Computed values

With r2SCAN+rVV10, we obtain for an extra F atom on the surface of free-standing pentagonal monolayer PdS2 (remark: not checked against measurements) a binding energy of the free neutral atom to the sheet (positive if bound) of 1.97 eV.

With HSE06, we obtain for isolated titanium adatom on an unsupported phosphorene monolayer (remark: the same atoms are lower as another defect; not checked against measurements) a binding energy of the free neutral atom to the sheet (positive if bound) of 2.69 eV.

Calculations on K adsorbed on free-standing single-layer 2H-MoS2 with HSE06 (remark: depends on the cell's size; not checked against measurements) yield a binding energy of the free neutral atom to the sheet (positive if bound) of 1.64 eV.

With rev-vdW-DF2, we obtain for interstitial palladium within the layer of free-standing single-layer 2H-WSe2 (remark: the same atoms are lower as another defect; not checked against measurements) a binding energy of the free neutral atom to the sheet (positive if bound) of -1.08 eV.